Formula	System	Theory	Remark	Result
MgCp2 adsorbed on Si0.5Ge0.5(100), with OH on each dimer's Si and H on its Ge, on alternate sides of the row	molecular adsorbate, areal density 0.82 nm⁻²	r²SCAN+rVV10	one random arrangement of the alloy	shortest interfacial Mg-O bond, adsorbate Mg to substrate O 2.19 Å; maximum adsorption-induced Mg–C bond length change 0.161 Å; largest-magnitude change in C-C bond length on adsorption (signed) -0.010 Å
germanium	As–S complex (As_Ge–S_Ge), at the measured lattice, charge +1, atom: S with 3 Ge at 2.37 to 2.38 Å, part of the defect	r²SCAN ΔSCF	such values missed their lab check, which had only other elements; one k-point can split like atoms by about 0.3 eV	S 2p core-level binding energy shift relative to substitutional S on the Ge site in charge state 0 0.17 eV; initial-state contribution to the S 2p core-level shift relative to substitutional S on the Ge site in charge state 0 0.04 eV; core-hole screening contribution to the S 2p binding-energy shift with respect to substitutional S_Ge with charge 0 0.13 eV